{"formula": "Al3P2As", "sg": "No. 156", "case": "+1.5% strain along [0001], no Poisson relaxation", "xc": "DFT-PBEsol", "lowest optical phonon at the zone centre (negative if imaginary) [cm⁻¹]": 76.13}